Simulation summary

## HfZrSnSe6, Bi substituting for Zr in a sheet, 1 in 4
r²SCAN results
energy of substitution: 4.28 eV

## pilsenite (Bi<sub>4</sub>Te<sub>3</sub>), Ag-on-Bi substitution (6-fold site), 1-in-16 replacement
AM05 results
energy of substitution: 0.79 eV

## cadmium tin selenide Cd<sub>3</sub>SnSe<sub>4</sub> (space group I-42m), Tl-on-Sn substitution, 1-in-4 replacement
r²SCAN results
energy of substitution: -0.12 eV

## SbAsS3 (space group Pnma), Se substituting for S (2-fold site), 1 in 24
r²SCAN+D3(BJ) results
energy of substitution: 0.09 eV

## Fe-Al compound FeAl<sub>6</sub> (space group Cmcm), Zr-on-Al substitution (site 2 of 3), 1-in-24 replacement
HSE results
energy of substitution: -0.33 eV

## Cu-Hf-Bi compound CuHf<sub>2</sub>Bi<sub>3</sub> (space group P-4m2), Hg-on-Cu substitution, 1-in-4 replacement
r²SCAN results
energy of substitution: -0.18 eV

## CaFeIrP2 (space group I-4m2), Sb substituting for P, 1 in 10
HSE results
remark: doubtful: it relaxed to a cell whose proportions differ from the given one's by over 8%
energy of substitution: 1.87 eV

## C15 TaCr<sub>2</sub>, Ir-on-Cr substitution, 1-in-16 replacement
PET-OMat-S (machine-learned potential) results
energy of substitution: -0.54 eV